Calculated properties

Within DFT-HSE06, Ta on Hf's site next to Y on Hf's site in monoclinic HfO2 [P21/c] (in its lowest form at each charge) (remark: the supercell may bias an open shell's anisotropy; not checked against measurements) is found to have a change in formation energy at a hydrostatic volume change of -1.5% (charge +1, Fermi level at the valence band top) of 53 meV, a change in formation energy at a hydrostatic volume change of +1.5% (charge +1, Fermi level at the valence band top) of -79 meV, a change in formation energy at -2% biaxial strain in the (001) plane (charge +1, Fermi level at the valence band top) of 67 meV, a change in formation energy at +2% biaxial strain in the (001) plane (charge +1, Fermi level at the valence band top) of -146 meV, a change in formation energy at -1% strain under uniaxial stress along [100] (charge +1, Fermi level at the valence band top) of 8 meV and a change in formation energy at +1% strain under uniaxial stress along [100] (charge +1, Fermi level at the valence band top) of -17 meV.

Within DFT-HSE06, the Hf–Hf complex (Hf_Al–Hf_Al) in aluminium nitride (in its lowest form at each charge) (remark: the spin is unsure; not checked against measurements) is found to have a change in formation energy at a hydrostatic volume change of -1.5% (charge 0) of 358 meV, a change in formation energy at a hydrostatic volume change of +1.5% (charge 0) of -347 meV, a change in formation energy at +2% biaxial strain in the (001) plane (charge 0) of -932 meV, a change in formation energy at -1% strain under uniaxial stress along [100] in the most favourable orientation (charge 0) of 114 meV and a change in formation energy at +1% strain under uniaxial stress along [100] in the most favourable orientation (charge 0) of -192 meV.

Cu on Zn's site next to N on O's site in wurtzite ZnO [P63mc] (in its lowest form at each charge) was studied in DFT-HSE06 (remark: not checked against measurements), where its change in formation energy at a hydrostatic volume change of -1.5% (charge +2, Fermi level at the valence band top) equals 247 meV, its change in formation energy at a hydrostatic volume change of +1.5% (charge +2, Fermi level at the valence band top) equals -255 meV, its change in formation energy at -2% biaxial strain in the (001) plane (charge +2, Fermi level at the valence band top) equals 557 meV, its change in formation energy at +2% biaxial strain in the (001) plane (charge +2, Fermi level at the valence band top) equals -632 meV, its change in formation energy at -1% strain under uniaxial stress along [100] in the most favourable orientation (charge +2, Fermi level at the valence band top) equals 102 meV and its change in formation energy at +1% strain under uniaxial stress along [100] in the most favourable orientation (charge +2, Fermi level at the valence band top) equals -63 meV.

Pb on Al's site in alpha-Al2O3 [R-3c] (in its lowest form at each charge) was studied in DFT-HSE06 (remark: not checked against measurements), where its change in formation energy at a hydrostatic volume change of -1.5% (charge -1, Fermi level at the valence band top) equals 468 meV, its change in formation energy at a hydrostatic volume change of +1.5% (charge -1, Fermi level at the valence band top) equals -459 meV, its change in formation energy at -2% biaxial strain in the (001) plane (charge -1, Fermi level at the valence band top) equals 1205 meV, its change in formation energy at +2% biaxial strain in the (001) plane (charge -1, Fermi level at the valence band top) equals -1348 meV, its change in formation energy at -1% strain under uniaxial stress along [100] (charge -1, Fermi level at the valence band top) equals 203 meV and its change in formation energy at +1% strain under uniaxial stress along [100] (charge -1, Fermi level at the valence band top) equals -244 meV.

Y on La's site next to interstitial O in hexagonal La2O3 [P-3m1] (in its lowest form at each charge) was studied in DFT-HSE06 (remark: not checked against measurements), where its change in formation energy at a hydrostatic volume change of -1.5% (charge 0) equals 81 meV, its change in formation energy at a hydrostatic volume change of +1.5% (charge 0) equals -80 meV, its change in formation energy at -2% biaxial strain in the (001) plane (charge 0) equals 11 meV, its change in formation energy at +2% biaxial strain in the (001) plane (charge 0) equals -56 meV, its change in formation energy at -1% strain under uniaxial stress along [100] in the most favourable orientation (charge 0) equals -27 meV and its change in formation energy at +1% strain under uniaxial stress along [100] in the most favourable orientation (charge 0) equals -41 meV.

Within DFT-HSE06, Be on C's site next to a vacancy of C in C [Fd-3m] (in its lowest form at each charge) is found to have a change in formation energy at a hydrostatic volume change of -1.5% (charge -2, Fermi level at the valence band top) of 71 meV, a change in formation energy at a hydrostatic volume change of +1.5% (charge -2, Fermi level at the valence band top) of -87 meV, a change in formation energy at -2% biaxial strain in the (001) plane in the most favourable orientation (charge -2, Fermi level at the valence band top) of -198 meV, a change in formation energy at +2% biaxial strain in the (001) plane in the most favourable orientation (charge -2, Fermi level at the valence band top) of -779 meV, a change in formation energy at -1% strain under uniaxial stress along [110] in the most favourable orientation (charge -2, Fermi level at the valence band top) of -164 meV and a change in formation energy at +1% strain under uniaxial stress along [110] in the most favourable orientation (charge -2, Fermi level at the valence band top) of -270 meV.

Within DFT-HSE06, the Se–vacancy complex (Se_As–Va_Ga) in gallium(III) arsenide (in its lowest form at each charge) is found to have a change in formation energy at a hydrostatic volume change of -1.5% (charge -2, Fermi level at the valence band top) of -96 meV, a change in formation energy at a hydrostatic volume change of +1.5% (charge -2, Fermi level at the valence band top) of 78 meV, a change in formation energy at -2% biaxial strain in the (001) plane in the most favourable orientation (charge -2, Fermi level at the valence band top) of -340 meV, a change in formation energy at +2% biaxial strain in the (001) plane in the most favourable orientation (charge -2, Fermi level at the valence band top) of -186 meV, a change in formation energy at -1% strain under uniaxial stress along [110] in the most favourable orientation (charge -2, Fermi level at the valence band top) of -159 meV and a change in formation energy at +1% strain under uniaxial stress along [110] in the most favourable orientation (charge -2, Fermi level at the valence band top) of -43 meV.

Mn on Ga's site next to interstitial Li in wurtzite GaN [P63mc] (in its lowest form at each charge) was studied in DFT-HSE06 (remark: not checked against measurements), where its change in formation energy at a hydrostatic volume change of -1.5% (charge 0) equals 154 meV, its change in formation energy at a hydrostatic volume change of +1.5% (charge 0) equals -152 meV, its change in formation energy at -2% biaxial strain in the (001) plane (charge 0) equals 335 meV, its change in formation energy at +2% biaxial strain in the (001) plane (charge 0) equals -342 meV, its change in formation energy at -1% strain under uniaxial stress along [100] in the most favourable orientation (charge 0) equals 48 meV and its change in formation energy at +1% strain under uniaxial stress along [100] in the most favourable orientation (charge 0) equals -63 meV.

The Ga–Ga complex (Ga_Sn–Ga_Sn) in rutile stannic oxide [P42/mnm] (in its lowest form at each charge) was studied in DFT-HSE06 (remark: the supercell may bias an open shell's anisotropy; not checked against measurements), where its change in formation energy at a hydrostatic volume change of -1.5% (charge -1, Fermi level at the valence band top) equals -144 meV, its change in formation energy at a hydrostatic volume change of +1.5% (charge -1, Fermi level at the valence band top) equals 129 meV, its change in formation energy at -2% biaxial strain in the (001) plane (charge -1, Fermi level at the valence band top) equals -161 meV, its change in formation energy at +2% biaxial strain in the (001) plane (charge -1, Fermi level at the valence band top) equals 73 meV, its change in formation energy at -1% strain under uniaxial stress along [100] (charge -1, Fermi level at the valence band top) equals -11 meV and its change in formation energy at +1% strain under uniaxial stress along [100] (charge -1, Fermi level at the valence band top) equals 14 meV.

B on Mg's site next to Na on Mg's site in MgO [Fm-3m] (in its lowest form at each charge) was studied in DFT-HSE06 (remark: not checked against measurements), where its change in formation energy at a hydrostatic volume change of -1.5% (charge 0) equals 99 meV, its change in formation energy at a hydrostatic volume change of +1.5% (charge 0) equals -106 meV, its change in formation energy at -2% biaxial strain in the (001) plane in the most favourable orientation (charge 0) equals 125 meV, its change in formation energy at +2% biaxial strain in the (001) plane in the most favourable orientation (charge 0) equals -230 meV, its change in formation energy at -1% strain under uniaxial stress along [110] in the most favourable orientation (charge 0) equals -4 meV and its change in formation energy at +1% strain under uniaxial stress along [110] in the most favourable orientation (charge 0) equals -79 meV.

The Ca–Hf complex (Ca_Ga–Hf_Ga) in beta-gallia [C2/m] (in its lowest form at each charge) was studied in DFT-HSE06 (remark: the supercell may bias an open shell's anisotropy; not checked against measurements), where its change in formation energy at a hydrostatic volume change of -1.5% (charge +1, Fermi level at the valence band top) equals 347 meV, its change in formation energy at a hydrostatic volume change of +1.5% (charge +1, Fermi level at the valence band top) equals -360 meV, its change in formation energy at +2% biaxial strain in the (001) plane (charge +1, Fermi level at the valence band top) equals -602 meV, its change in formation energy at -1% strain under uniaxial stress along [100] (charge +1, Fermi level at the valence band top) equals 74 meV and its change in formation energy at +1% strain under uniaxial stress along [100] (charge +1, Fermi level at the valence band top) equals -70 meV.

The N–N complex (N_O–N_O) in rutile germanium oxide (in its lowest form at each charge) was studied in DFT-HSE06 (remark: the supercell may bias an open shell's anisotropy; not checked against measurements), where its change in formation energy at a hydrostatic volume change of -1.5% (charge -1, Fermi level at the valence band top) equals 116 meV, its change in formation energy at a hydrostatic volume change of +1.5% (charge -1, Fermi level at the valence band top) equals -113 meV, its change in formation energy at -2% biaxial strain in the (001) plane (charge -1, Fermi level at the valence band top) equals 212 meV, its change in formation energy at +2% biaxial strain in the (001) plane (charge -1, Fermi level at the valence band top) equals -170 meV, its change in formation energy at -1% strain under uniaxial stress along [100] in the most favourable orientation (charge -1, Fermi level at the valence band top) equals 28 meV and its change in formation energy at +1% strain under uniaxial stress along [100] in the most favourable orientation (charge -1, Fermi level at the valence band top) equals -24 meV.

N on C's site next to a vacancy of Si in 3C-SiC [F-43m] (in its lowest form at each charge) was studied in DFT-HSE06 (remark: the spin is unsure; not checked against measurements), where its change in formation energy at a hydrostatic volume change of -1.5% (charge 0) equals 11 meV, its change in formation energy at a hydrostatic volume change of +1.5% (charge 0) equals -24 meV, its change in formation energy at -2% biaxial strain in the (001) plane in the most favourable orientation (charge 0) equals -57 meV, its change in formation energy at +2% biaxial strain in the (001) plane in the most favourable orientation (charge 0) equals -110 meV, its change in formation energy at -1% strain under uniaxial stress along [110] in the most favourable orientation (charge 0) equals -38 meV and its change in formation energy at +1% strain under uniaxial stress along [110] in the most favourable orientation (charge 0) equals -44 meV.

The Sc–Y complex (Sc_Hf–Y_Hf) in hafnium zirconate [Pc] (an ordered alloy, in its lowest form at each charge) was studied in DFT-HSE06 (remark: not checked against measurements), where its change in formation energy at a hydrostatic volume change of -1.5% (charge 0) equals 246 meV, its change in formation energy at a hydrostatic volume change of +1.5% (charge 0) equals -246 meV, its change in formation energy at -2% biaxial strain in the (001) plane (charge 0) equals 311 meV, its change in formation energy at +2% biaxial strain in the (001) plane (charge 0) equals -335 meV, its change in formation energy at -1% strain under uniaxial stress along [100] (charge 0) equals 4 meV and its change in formation energy at +1% strain under uniaxial stress along [100] (charge 0) equals -10 meV.

Within DFT-HSE06, the Te–vacancy complex (Te_P–Va_Ga) in gallium(III) phosphide (in its lowest form at each charge) (remark: not checked against measurements) is found to have a change in formation energy at a hydrostatic volume change of -1.5% (charge -2, Fermi level at the valence band top) of -17 meV, a change in formation energy at a hydrostatic volume change of +1.5% (charge -2, Fermi level at the valence band top) of 3 meV, a change in formation energy at -2% biaxial strain in the (001) plane in the most favourable orientation (charge -2, Fermi level at the valence band top) of -213 meV, a change in formation energy at +2% biaxial strain in the (001) plane in the most favourable orientation (charge -2, Fermi level at the valence band top) of -295 meV, a change in formation energy at -1% strain under uniaxial stress along [110] in the most favourable orientation (charge -2, Fermi level at the valence band top) of -138 meV and a change in formation energy at +1% strain under uniaxial stress along [110] in the most favourable orientation (charge -2, Fermi level at the valence band top) of -80 meV.

The Be–Te complex (Be_Al–Te_As) in aluminium arsenide (in its lowest form at each charge) was studied in DFT-HSE06 (remark: not checked against measurements), where its change in formation energy at a hydrostatic volume change of -1.5% (charge 0) equals -7 meV, its change in formation energy at a hydrostatic volume change of +1.5% (charge 0) equals 5 meV, its change in formation energy at -2% biaxial strain in the (001) plane in the most favourable orientation (charge 0) equals -12 meV, its change in formation energy at +2% biaxial strain in the (001) plane in the most favourable orientation (charge 0) equals 6 meV, its change in formation energy at -1% strain under uniaxial stress along [110] in the most favourable orientation (charge 0) equals -4 meV and its change in formation energy at +1% strain under uniaxial stress along [110] in the most favourable orientation (charge 0) equals 0 meV.